Formula  Symmetry  Case  Functional  Remark  Result
SnTe₄V  No. 12  -  r²SCAN+rVV10  -  exfoliation energy (E_exf) 19.9 meV Å⁻²; exfoliation energy 91 meV per atom; exfoliation energy relative to a lower-energy bulk stacking 21.1 meV Å⁻²; monolayer density of states at the Fermi level 0.40 per eV per atom; single-layer work function Φ 5.37 eV
zinc-blende GaP  F-43m  Mg on Ga's site next to a vacancy of Ga  hybrid DFT (HSE06)  Mg_Ga–v_Ga can rearrange into a lower defect; v_Ga can rearrange into a lower defect  binding energy for (Mg_Ga-V_Ga)⁻² from Mg_Ga⁻¹ + V_Ga⁻¹ (positive = bound) 0.26 eV; binding energy for (Mg_Ga-V_Ga)⁻³ from Mg_Ga⁻¹ + V_Ga⁻² (positive = bound) -0.35 eV; binding energy for (Mg_Ga-V_Ga)⁻⁴ from Mg_Ga⁻¹ + V_Ga⁻³ (positive = bound) -0.94 eV
beta-InSe  No. 194  V_In  r²SCAN+rVV10 with HSE06 band edges  -  (0/-1) level relative to the valence band maximum 0.04 eV; (0/-1) level's depth below the conduction band minimum 1.16 eV
zinc-blende GaAs  F-43m  vacancy of Ga next to interstitial Li  DFT (r2SCAN)  the atom fills the vacancy; v_Ga can rearrange into a lower defect  binding energy for (V_Ga-Liᵢ)⁻² from V_Ga⁻³ + Liᵢ⁺¹ (positive = bound) 2.26 eV
B₂S₄Sr  No. 14  B_S, Wyckoff 4e, x = 0.47, y = 0.2, z = 0.06  hybrid DFT (HSE06)  further charges may be stable  (+3/+2) level relative to the valence band maximum 0.22 eV; (+3/+2) level's depth below the conduction band minimum 3.60 eV; (+2/+1) level relative to the valence band maximum 0.29 eV; (+2/+1) level's depth below the conduction band minimum 3.54 eV; (+1/-1) level relative to the valence band maximum 2.29 eV; (+1/-1) level's depth below the conduction band minimum 1.53 eV
Mg₂O₃Zn (101̄2) surface  No. 164  top layer Mg2O3Zn, then Mg2O3Zn, from the bulk band edges  DFT (r2SCAN)  -  E_vac − E_VBM 5.30 eV
RhS₃Sb  No. 62  Co_Rh  r²SCAN with HSE06 band edges  -  (0/-1) level relative to the valence band maximum 1.00 eV; (0/-1) level's depth below the conduction band minimum 0.25 eV
GaNi₂O₄  No. 227  -  DFT (r2SCAN)  -  mean atomic volume 9.8 Å³/atom
Al₃B₄EuO₁₂ (110) surface  No. 5  top layer O, then O, B and O, from the bulk band edges  DFT (r2SCAN)  -  E_vac − E_VBM 7.49 eV
4H-CSi  No. 186  B_C-Ga_Si pair  hybrid DFT (HSE06)  -  total magnetic moment in charge state 0 0 μB; total magnetic moment in charge state -1 1 μB; total magnetic moment in charge state -2 0 μB
CuHf₂Si₄ (010) surface  No. 63  top layer Si, then Hf  DFT (r2SCAN)  -  outward relaxation of surface Si atoms relative to the slab center -0.24 Å
InP  -  Ni migration by the interstitial mechanism, zinc-blende, charge 0  hybrid DFT (HSE06)  -  3D migration barrier 0.80 eV
Ba3CaSi2  Ibam  Ba vacancy, site 4a at 0 0 0.25  r²SCAN with HSE06 band edges  further charges may be stable  (-1/-2) level relative to the valence band maximum 0.09 eV; (-1/-2) level's depth below the conduction band minimum 0.25 eV
Cd4Al6MoO16  I-43m  O vacancy, site 24g at 0.14 0.14 0.57, in the growth that favours it most  r²SCAN with HSE06 band edges  further charges may be stable  formation energy E_f of the defect with charge +2 for a Fermi level at the top of the valence band -3.14 eV; formation energy E_f of the defect with charge +1 for a Fermi level at the top of the valence band -0.24 eV; formation energy E_f of the defect with charge 0 for a Fermi level at the top of the valence band 2.95 eV
Cd₂HgS₂Se  No. 36  Hᵢ, at the allowed chemical potentials that minimize its formation energy  r²SCAN+rVV10 with HSE06 band edges  -  formation energy E_f of the defect with charge +1 for a Fermi level at the top of the valence band 0.33 eV; formation energy E_f of the defect with charge 0 for a Fermi level at the top of the valence band 1.71 eV; formation energy E_f of the defect with charge -1 for a Fermi level at the top of the valence band 3.69 eV
La₂O₉SiTi₂  No. 12  V_Ti, Wyckoff position 4g (0, 0.24, 0)  r²SCAN with HSE06 band edges  -  (-3/-4) level relative to the valence band maximum 1.65 eV; (-3/-4) level's depth below the conduction band minimum 2.61 eV